Calculated properties

Formula, Space group, System, Functional, Remark, Result
baddeleyite-type hafnium oxide, -, "S atom occupying an O lattice site (S_O), on the O site with 3 Hf neighbours at a mean 2.08 Å, net spin 1 μB at charge +3 and 0 μB at charge +2", HISS, it has rearranged away from the named sites; one charge is never the lowest (negative U); this method missed its lab check, triple donor level (3+/2+) above Ev 1.31 eV; triple donor level (3+/2+) below Ec 5.27 eV
wurtzite AlN with 8.33% Ca and 8.33% Zr on the cation sublattice, -, "(0001) film at +2% biaxial strain, one quasi-random Al40Ca4Zr4N48 cell", DFT (LDA), not checked against measurements, open-circuit longitudinal sound velocity along the c axis 8.95 km/s
α-Al2O3, R-3c, "F on O's site next to a vacancy of O, charge 0, spin 1/2, about C1 symmetry, nucleus: O with 4 Al at 1.85 to 2.01 Å, 3.06 Å from the atom with the most spin", DD-PBE0 on HSE06 geometries, -, isotropic hyperfine interaction with the oxygen-17 nucleus -38.8 MHz; anisotropic ¹⁷O hyperfine coupling constant b (A∥ = a + 2b) -5.23 MHz; ¹⁷O CQ 2.56 MHz; atomic spin population (Voronoi partitioning) 0.042 electrons
otherwise H-covered 4H-SiC(0001), -, "band of the Si-H stretch of SiH bonded to three C (one mode per cell) at the reacting site before the step Cl* + H* → HCl(g) (at two neighbouring top atoms (Si-Cl and Si-H)), 1.0 nm² cell", DFT (PBEsol), not checked against measurements, IR intensity per cell with the field normal to the surface 8.9 km/mol
α-quartz silica, "P3221, #154", "Mg-H pair (Mg_Si–H_i), net spin 0 μB at charge +1 and 1 μB at charge 0, in a metastable form at charge +1", DD-r2SCAN, it has rearranged away from the named sites; a lower electronic state was found; such values missed their lab check, "Franck–Condon shift dFC in charge state +1, from the geometry of charge state 0 3.88 eV; Franck–Condon shift dFC in charge state 0, from the geometry of charge state +1 5.77 eV"
gas-phase dissociative attachment (e + Zr(SiH3)Cl3 → SiH3⁻ + ZrCl3), -, -, PBE0-D3(BJ)//ωB97X-D3(BJ), not checked against measurements, thermochemical threshold at 0 K 1.00 eV
silver interstitial in amorphous Na2Si2O5, -, mean over cells' lowest sites, r2SCAN+rVV10 on r2SCAN geometries, not checked against measurements; a learned potential made the glass, donor level (1+/0) above Ev 3.09 eV; acceptor ionization energy (0/1-) 3.32 eV
metathesis reaction MoCl4 + Al(CH3)3 → Mo(CH3)Cl3 + Al(CH3)2Cl in the gas phase, -, -, ωB97M-V//ωB97X-D3(BJ), not checked against measurements, 298 K reaction enthalpy -65.9 kJ/mol; free enthalpy of reaction ΔrG at 100 °C and 1 bar -71.9 kJ/mol; free enthalpy of reaction ΔrG at 200 °C and 1 bar -74.0 kJ/mol; free enthalpy of reaction ΔrG at 300 °C and 1 bar -76.3 kJ/mol; free enthalpy of reaction ΔrG at 400 °C and 1 bar -78.6 kJ/mol
Zr5Sb3S, "P63/mcm, #193", r2SCAN structure, r2SCAN + Boltzmann transport with a constant mean free path, not checked against measurements, "orbital MR (B ⊥ I, Bλ = 100 T nm, three-axis average) 4.4 %; orbital MR (B ⊥ I, Bλ = 1000 T nm, three-axis average) 91 %; three-axis-averaged longitudinal orbital magnetoresistance at Bλ = 100 T·nm 2.1 %; three-axis-averaged longitudinal orbital magnetoresistance at Bλ = 1000 T·nm 26 %"
Cl on O's site in a stack of monoclinic HfO2(001) between TaN(001) electrodes, -, "2.2 Å from the electrode's outer plane at interface 1, at a site bonded to 2 Hf + 1 Ta, 7.5×10¹³ per cm²", DFT (PBEsol), one site in one model, Bader electrons gained by the electrode from the defect 0.24; net atomic charge of Cl from Bader analysis -0.73 e
the gas-phase dissociative ionization e⁻ + AlCl2Br → AlClBr + Cl⁺ + 2 e⁻, -, -, r2SCAN-D4//ωB97X-D3(BJ), not checked against measurements, thermochemical threshold at 0 K 17.85 eV
amorphous In-Ga-Zn-O (In:Ga:Zn = 2:1:2), -, "Zn atom (bonded to 4 O; 2.59 Å from the defect) at interstitial H (charge -1; as a hydroxyl; nearest metals Zn at 2.6 Å, In at 2.7 Å, In at 2.7 Å, In at 2.8 Å and Zn at 3.0 Å)", DFT (r2SCAN), "such values missed their lab check; a learned potential made the glass; metals trap two of the electrons, and in HSE06 such forms are almost never as stable as charge +1; includes a lasting rearrangement of the glass", ⁶⁷Zn quadrupolar coupling constant C_Q -18.7 MHz; ηQ 0.59